La4CoPdI2 (space group P2/m) | r2SCAN+rVV10 | shortest La–Co distance 2.58 Å | shortest La–Pd distance 2.83 Å | shortest La–I distance 3.43 Å
Cr2MoO8 (space group Cmm2) | r2SCAN+U+rVV10 | shortest Cr–O distance 1.55 Å | shortest Mo–O distance 1.69 Å
Ca2InGaO5 (space group Cmc2_1) | DFT (r2SCAN) | shortest Ga–O distance 1.83 Å | shortest In–O distance 2.14 Å | shortest Ca–O distance 2.31 Å
Sc3HfAl4 (space group Pmma) | DFT (r2SCAN) | shortest Sc–Al distance 2.92 Å | shortest Hf–Al distance 2.96 Å
MgAl2Te2Se2 (space group C2) | r2SCAN+rVV10 | shortest Al–Se distance 2.41 Å | shortest Mg–Se distance 2.60 Å | shortest Al–Te distance 2.61 Å
Th2Ni17 (space group P6_3/mmc) | DFT (r2SCAN) | NN Ni–Ni separation 2.34 Å | shortest Th–Ni distance 2.82 Å
melilite-type Ba2CdGe2O7 | DFT (r2SCAN) | shortest Ge–O distance 1.72 Å | shortest Cd–O distance 2.16 Å | shortest Ba–O distance 2.74 Å
La2Pt4Sn3As (space group P-4m2) | DFT (r2SCAN) | shortest Pt–As distance 2.62 Å | shortest Pt–Sn distance 2.62 Å | shortest La–Sn distance 3.46 Å
Sc6RuAs2 (space group P-62m) | DFT (r2SCAN) | shortest Sc–Ru distance 2.65 Å | shortest Sc–As distance 2.82 Å
Li4AsF (space group Cmc2_1) | DFT (r2SCAN) | shortest Li–F distance 1.85 Å | shortest Li–As distance 2.56 Å
Zr3Ge (space group P4_2/n) | DFT (r2SCAN) | shortest Zr–Ge distance 2.78 Å
FeGa2Al6 (space group P-62m) | DFT (r2SCAN) | shortest Fe–Al distance 2.43 Å | shortest Ga–Al distance 2.65 Å
Y12Ga9Ge11 (space group Amm2) | DFT (r2SCAN) | NN Ge–Ge separation 2.62 Å | shortest Ga–Ge distance 2.63 Å | shortest Y–Ga distance 2.85 Å | shortest Y–Ge distance 2.92 Å
NaEu2AlP3 (space group C2/m) | DFT (r2SCAN) | NN P–P separation 2.32 Å | shortest Al–P distance 2.34 Å | shortest Na–P distance 2.65 Å | shortest Eu–P distance 2.96 Å
ScTaS4 (space group P2/m) | r2SCAN+rVV10 | shortest Ta–S distance 2.42 Å | shortest Sc–S distance 2.54 Å
Pd6Bi (space group R-3m) | DFT (r2SCAN) | NN Pd–Pd separation 2.61 Å | shortest Pd–Bi distance 2.75 Å
Fe2Co (space group Cmcm) | DFT (r2SCAN) | shortest Fe–Co distance 2.45 Å
ScAuAs2 (space group P4/nmm) | DFT (r2SCAN) | NN As–As separation 2.74 Å | NN Au–Au separation 2.74 Å | shortest Au–As distance 2.81 Å | shortest Sc–As distance 2.83 Å
Cs2NbV3F12 (space group R-3m) | r2SCAN+U | shortest Nb–F distance 2.03 Å | shortest V–F distance 2.03 Å | shortest Cs–F distance 3.13 Å
KLiWF6 (space group C2/c) | r2SCAN+U | shortest W–F distance 1.95 Å | shortest Li–F distance 1.97 Å | shortest K–F distance 2.62 Å
Hg2ReBr8 (space group C2/m) | r2SCAN+rVV10 | shortest Re–Br distance 2.51 Å | shortest Hg–Br distance 2.70 Å
CrRu2 (space group Cm) | DFT (r2SCAN) | shortest Cr–Ru distance 2.60 Å | NN Ru–Ru separation 2.63 Å
ThRhH4 (space group P21/m) | DFT (r2SCAN) | shortest Rh–H distance 1.73 Å | shortest Th–H distance 2.44 Å
Ba2MnInTe5 (space group Cmc2_1) | r2SCAN+rVV10 | shortest Mn–Te distance 2.72 Å | shortest In–Te distance 2.74 Å | shortest Ba–Te distance 3.41 Å